Task: estimate the HISS result for CsRbGeBrCl3 (Imm2).
Answer: calculated band gap 2.17 eV

Task: estimate the MACE-MPA-0 (machine-learned potential) result for Mn2N (manganese nitride) (#194) (+3.6% biaxial strain in the (0001) plane, other dimensions held).
Answer: lowest zone-center optical phonon frequency (negative if imaginary) 94.74 cm^-1

Q: What does HISS give for MoPt3 intermetallic (#194)?
A: The DOS within ~0.4 eV of EF is 0.460 states/eV per atom.

Q: What does PBEsol give for K4Li4Se3S (#107)?
A: The cell volume per atom is 23.1 Å^3/atom.